First-principles data

| Crystal | Space group | System | Method | Result |
|---|---|---|---|---|
| orthorhombic V2FeIr3 | Cmmm | - | DFT (PBEsol) | ΔHf -0.44 eV atom⁻¹ |
| tetragonal Co3Ru2 | P4/mmm | - | DFT (r2SCAN) | elastic constant C13 165.9 GPa; elastic constant C33 223.5 GPa; elastic constant C44 182.7 GPa; largest single-site spin moment (m_max) 1.976 μB; Hill-averaged Poisson ratio 0.270; speed of sound (longitudinal, polycrystalline) 5.655 km s⁻¹ |
| rhombohedral ordered Hg0.2Cd0.8Se0.4Te0.6 | R3m | - | Stillinger-Weber (force field) | atomic volume 31.3 A^3/atom |
| Ba2In3GaO8 | P3 | - | PBEsol+D3 | directionally averaged hole effective mass (harmonic mean) 0.999 m_0 |
| tetragonal HfRh4In2Si | P4/mmm | (001) plane strained biaxially by +2% | hybrid DFT (HSE06) | DOS within ~0.2 eV of EF 0.417 states/eV per atom; ⟨σ∥⟩ (tension positive) 4.736 GPa |
| tetragonal Ta3MoCo2Cu2 | P4mm | - | hybrid DFT (HSE06) | elastic constant C44 81.90 GPa; largest single-site spin moment (m_max) 1.768 μB |
| monoclinic Y2ZnMnO6 | C2/m | antiferromagnetic order between adjacent (001) planes | DFT (PBEsol) | largest single-site spin moment (m_max) 2.395 μB; energy relative to the FM-initialized state -2.74 meV per Mn atom |
| Sn2SiGe2 | R3m | +2.4% biaxial strain in the (0001) plane | SevenNet-0 (machine-learned potential) | energy difference ΔE with respect to the unstrained lattice 5.892 meV atom⁻¹; ⟨σ∥⟩ (tension positive) 1.468 GPa |